Calculated properties

Compound	Space group	System	Functional	Remark	Substitutional energy [eV]
HfWSi	Pnma	In substituting for Si, 1 in 8	r2SCAN meta-GGA	-	2.61
triclinic Ca8PtIn2	#2	point defect Sn_In, sublattice concentration 1/6	PET-OMat-S (machine-learned potential)	-	-0.68
monoclinic CdGa4Sb4Se	#8	point defect Sn_Sb (site 2 of 4), sublattice concentration 1/12	GAM	-	0.86
Ga7P4As2Sb	R3m	In substituting for Ga (site 3 of 7), 1 in 21	DFT (PBEsol)	doubtful: it relaxed to a cell whose proportions differ from the given one's by over 8%	0.40
Y4RuIr	C2/c	Pd substituting for Ir, 1 in 4	MS0	doubtful: it includes the strain energy of another functional's geometry	-0.02
cubic PdAu7	#225	point defect Pt_Pd, sublattice concentration 1/4	DFT-LDA	doubtful: it includes the strain energy of another functional's geometry	0.39
rhombohedral Ti5Al2CN2	#166	point defect Pb_Ti (next to 6 N), sublattice concentration 1/20	r2SCAN meta-GGA	-	9.84
1T-TiS2	P-3m1	Pd substituting for Ti, 1 in 9	MS0	doubtful: it includes the strain energy of another functional's geometry	3.81
InGa5Sb6	P-4m2	Hg substituting for Ga (site 3 of 3), 1 in 10	r2SCAN meta-GGA	-	1.01
monoclinic Ba2V3O9	#4	point defect K_Ba (10-fold site), sublattice concentration 1/4	r2SCAN+rVV10	doubtful: it includes the strain energy of another functional's geometry	3.82
rhombohedral Sc2GaAl2N5	#166	point defect Ge_Ga, sublattice concentration 1/4	AM05	doubtful: it includes the strain energy of another functional's geometry	1.54
alpha-As2Te3	-	point defect Fe_As (6-fold site), sublattice concentration 1/12	r2SCAN+rVV10	-	0.28
ZnGeO3 ilmenite	-	point defect Ni_Ge, sublattice concentration 1/8	DFT (PBEsol)	-	3.09
orthorhombic W3Pd13	#38	point defect Hf_W (next to 11 Pd and 1 W), sublattice concentration 1/6	r2SCAN+D3(BJ)	-	-2.89
MgAl2O4 spinel	-	point defect Fe_Al, sublattice concentration 1/16	DFT (PBEsol)	-	5.29
Ta2AlC MAX phase	#194	point defect Ge_Al, sublattice concentration 1/8	PET-OMat-S (machine-learned potential)	-	0.23
rhombohedral BaPd2Al	#166	point defect Zn_Al, sublattice concentration 1/8	r2SCAN meta-GGA	-	0.58
orthorhombic CsRb2MgBr5	#71	point defect Ca_Rb, sublattice concentration 1/8	HSE06 hybrid DFT	doubtful: it includes the strain energy of another functional's geometry	1.48
monoclinic BaMgSnAs2	#9	point defect Ca_Ba, sublattice concentration 1/6	r2SCAN meta-GGA	doubtful: it includes the strain energy of another functional's geometry	0.73
tetragonal Ti2CoCu	#99	point defect Nb_Ti (next to 2 Co, 4 Cu and 8 Ti), sublattice concentration 1/16	SevenNet-l3i5 (machine-learned potential)	doubtful: it relaxed to a cell whose proportions differ from the given one's by over 8%	0.43
Mg12PtIn3	P4/mmm	Hg substituting for In (site 2 of 2), 1 in 6	DFT (PBEsol)	-	-0.35
monoclinic GaB2P3	#8	point defect S_P (site 2 of 6), sublattice concentration 1/12	DFT-LDA	doubtful: it includes the strain energy of another functional's geometry	0.91
tetragonal Ni5InP	#123	point defect Co_Ni (12-fold site), sublattice concentration 1/20	PET-OMat-S (machine-learned potential)	-	0.66
hexagonal LaAuBi	#194	point defect Ag_Au, sublattice concentration 1/12	DFT (PBEsol)	-	0.44
orthorhombic Ca2PtAu	#38	point defect Zr_Ca (next to 4 Au and 3 Pt), sublattice concentration 1/12	DFT (PBEsol)	doubtful	0.42
orthorhombic Cs2AuSb	#63	point defect As_Sb, sublattice concentration 1/8	SOGGA	doubtful: it includes the strain energy of another functional's geometry	0.04
trigonal MgCd3Hg2Te6	#156	point defect Ag_Cd (site 1 of 3), sublattice concentration 1/9	HSE06 hybrid DFT	-	1.55
tetragonal NaMgAsO4	#82	point defect Mo_As, sublattice concentration 1/5	r2SCAN+rVV10	-	-0.55
orthorhombic Cd2HgSe3	#44	point defect As_Hg, sublattice concentration 1/5	r2SCAN meta-GGA	doubtful	1.99
tetragonal Ca3Pt4Ga4	#121	point defect Hg_Ga, sublattice concentration 1/12	SG4	doubtful: it includes the strain energy of another functional's geometry	1.22
orthorhombic Sc4AsSb3	#65	point defect Se_Sb (site 2 of 2), sublattice concentration 1/12	PET-OMat-S (machine-learned potential)	-	-1.61
Ba2TiFeO6	Fm-3m	Zr substituting for Ti, 1 in 4	GAM	doubtful: it includes the strain energy of another functional's geometry	-1.05